Simulation summary

- NiAl (Pm-3m), in biaxial tension in (111), equal strains in the plane, free along its normal: RPBE (remark: not checked against measurements; in r2SCAN an instability sets in before the peak) ideal biaxial tensile strength σid (first peak in true stress) 25.2 GPa, engineering strain at the ideal biaxial strength 18 %
- pristine Ru(0001) slab, band of the C-H stretch of CH3 bonded to N (the 3rd highest in wavenumber of 5 such; one mode per cell) at the reacting site after the step Hf(NMe2)4 → Hf(NMe2)3* + NMe2*, 1.0 nm² surface cell: rev-vdW-DF2 (remark: such values missed their lab check in r2SCAN+rVV10; the product may have lower forms) vibrational frequency in the harmonic approximation 2819 1/cm
- gaseous Zn(OtBu), name: (tert-butoxo)zinc: ωB97M-V//ωB97X-D3(BJ) (remark: not checked against measurements; the ion is at best metastable) ionization energy (adiabatic) 8.01 eV
- Mo(110) with 0.9 Cl per nm² on its terrace, etch step *Mo + *Cl → MoCl(g) (the Mo is an adatom, and takes Cl from the terrace), 1.12 nm² cell: rev-vdW-DF2//r2SCAN+rVV10 (remark: not checked against measurements) E_rxn to the adsorbed product state 0.52 eV